DFT results

MACE-MPA-0 (machine-learned potential) predicts that MnPt4CoNi3 in Imm2 (+3% biaxial strain in the (001) plane) has a volume of 14.1 Å^3/atom.
SevenNet-l3i5 (machine-learned potential) gives Ti2V4Pd3 in Fmm2 a volume of 14.8 Å^3/atom.
HSE06 predicts that Ga2Al2B3As7 in R3m (-1.5% biaxial strain in the (0001) plane) has a volume of 18.3 Å^3/atom.
rVV10 predicts that C6H8Al2O4 in P-1 (at 4.5 GPa) has a volume of 8.4 Å^3/atom.
HSE06 predicts that monoclinic ordered In0.375Ga0.125Al0.5Sb0.125As0.875 in Pm, monoclinic (+2.4% equibiaxial strain in (100)) has a volume of 26.3 Å^3/atom.
r2SCAN predicts that Ta4Os2NiPdSn4 in I-4 has a volume of 19.4 Å^3/atom.
PBEsol predicts that orthorhombic Cu6GaSb in Pmm2, orthorhombic (under an applied pressure of 5 GPa) has a volume of 12.7 Å^3/atom.
r2SCAN predicts that rhombohedral SnSb3 in R-3m, rhombohedral has a volume of 30.7 Å^3/atom.
PBEsol gives tetragonal dihafnium nitride in I4_1/amd, tetragonal a volume of 15.2 Å^3/atom.
HSE06 predicts that monoclinic KNiSbBr2Cl4 in C2, monoclinic has a volume of 31.0 Å^3/atom.
r2SCAN gives rhombohedral LaSn2BiO6 in R-3, rhombohedral a volume of 16.7 Å^3/atom.
r2SCAN+D3(BJ) gives C6Cl6 in P21/c (+0.5% biaxial strain in the (100) plane) a volume of 18.4 Å^3/atom.
r2SCAN predicts that orthorhombic Hf2TiVO8 in Pmm2, orthorhombic (-1.6% [010] uniaxial strain) has a volume of 12.4 Å^3/atom.
r2SCAN+D3(BJ) gives rhombohedral C3H12AlN in R3m, rhombohedral (remark: doubtful: two programs disagree under rVV10) a volume of 9.2 Å^3/atom.
r2SCAN predicts that Ga7P5As2 in I-4m2 has a volume of 20.9 Å^3/atom.
HISS predicts that FeSnPb in Ima2 (spins alternating (100) planes) has a volume of 23.0 Å^3/atom.